{"compound": "β-Si3N4(0001) with 6.0 NH2 and 6.0 NH per nm²", "system": "band of the C-H stretch of CH3 bonded to N (mixed with the symmetric C-H stretch of CH3 bonded to N; the 3rd highest in wavenumber of 3 such; 2 modes per cell) at the reacting site after the step N-H* + Hf(NMe2)4 → N-Hf(NMe2)3* + HNMe2, 1.5 nm² cell", "method": "GGA-PBEsol", "remark": "not checked against measurements; the product may have lower forms; rough, from few k-points", "IR band intensity per simulation cell (sum over both field directions parallel to the surface) [km/mol]": 520}
{"compound": "α-cristobalite SiO₂(101) surface with 4.9 single silanol groups per nm²", "system": "band of the bend of OH bonded to Si (mixed with the motion of the slab's own bonds; the higher in wavenumber of 2 such; one mode per cell) at the reacting site before the step O-H* + Si(nPr)Cl3 → O-Si(nPr)Cl2* + HCl, slab model with a cell area of 1.6 nm²", "method": "r2SCAN+rVV10", "remark": "not checked against measurements", "infrared band strength per cell for out-of-plane polarisation [km/mol]": 6.1}
{"compound": "Si(111) with a full monolayer of H in on-top sites", "system": "band of the bend of SiH bonded to three Si (mixed with the symmetric Si-C stretch of CH3 bonded to Si; 9 modes per cell) at the reacting site after the step Si-H* + SiMe3(NMe2) → Si-SiMe3* + HNMe2, slab model with a cell area of 1.2 nm²", "method": "GGA-PBEsol", "remark": "not checked against measurements; the product may have lower forms", "infrared band strength per cell for out-of-plane polarisation [km/mol]": 4.7}
{"compound": "clean Si0.25Ge0.75(001)-2×1", "system": "band of the bend of SiH bonded to two Ge and Si (2 modes per cell) at the reacting site after the step SiH4(g) → SiH3* + H* (at the two atoms of one dimer (bare Si and bare Si)), 2.5 nm² cell", "method": "GGA-PBEsol", "remark": "not checked against measurements; the product may have lower forms", "infrared band strength per cell for out-of-plane polarisation [km/mol]": 0.1}
{"compound": "a-Al₂O₃ (7.2 OH/nm²)", "system": "band of the O-H stretch of OH bonded to two Al (the 3rd highest in wavenumber of 3 such; one mode per cell), slab model with a cell area of 1.1 nm²", "method": "GGA-PBEsol", "remark": "not checked against measurements; one small patch, and a learned potential made the glass", "infrared band strength per cell for out-of-plane polarisation [km/mol]": 91}
{"compound": "bare copper (111) substrate", "system": "band of the skeletal bend at CH bonded to two C (mixed with the skeletal bend at CH bonded to two C and Cu; skeletal bend at C bonded to two C and N; the highest in wavenumber of 5 such; one mode per cell) at the reacting site after the step aniline → NHPh* + H* (aniline dissociates at a bond to H), slab model with a cell area of 0.9 nm²", "method": "r2SCAN+rVV10", "remark": "not checked against measurements; the product may have lower forms", "infrared band strength per cell for out-of-plane polarisation [km/mol]": 0.3}
{"compound": "hydroxylated (-111) face of monoclinic-phase HfO₂ with singly coordinated OH at 2.3 nm⁻² and bridging OH at 2.3 nm⁻²", "system": "band of the Si-N stretch of N bonded to two C, Hf and Si (mixed with the skeletal bend at N bonded to two C, Hf and Si; symmetric Si-C stretch of CH3 bonded to Si; one mode per cell) at the reacting site after the step O-H* + SiMe2(NMe2)2 → O-SiMe2(NMe2)* + HNMe2, slab model with a cell area of 1.3 nm²", "method": "r2SCAN+rVV10", "remark": "not checked against measurements; the product may have lower forms", "infrared band strength per cell for out-of-plane polarisation [km/mol]": 12}